{"formula": "Ru(0001) (P6_3/mmc)/OsSi(110) (P2_13) interface", "xc": "r2SCAN+rVV10", "minimum interfacial distance [Å]": 2.29, "interface dipole barrier [eV]": -0.27}
{"formula": "P4/mmm TaRu(101) on Pca21 Bi2MoO6(110)", "xc": "r2SCAN+rVV10", "minimum interfacial distance [Å]": 1.86, "interface dipole barrier [eV]": 0.57}
{"formula": "AuZn(110) (Pm-3m)/CdSe(110) (F-43m) interface", "xc": "r2SCAN+rVV10", "minimum interfacial distance [Å]": 2.48, "interface dipole barrier [eV]": -0.04}
{"formula": "CaAg(001) (Cmcm)/GaSe(0001) (P-6m2) interface", "xc": "r2SCAN+rVV10", "minimum interfacial distance [Å]": 2.83, "interface dipole barrier [eV]": -0.64}